Simulation summary

| Compound | Case | Functional | Remark | E_sol (from rock-salt SrO, releasing m-ZrO2) [eV per Sr] |
|---|---|---|---|---|
| m-ZrO2 (001) slab in vacuum (P21/c, 6 cation layers) | (2×1) slab cell, clean, 1 Sr-for-Zr substitution and 1 V_O per 54 Å² surface unit cell, dopants at the slab centre | one-shot HSE06 on r²SCAN+rVV10 orbitals and geometries | not checked against measurements; the doped film is only metastable | 1.102 |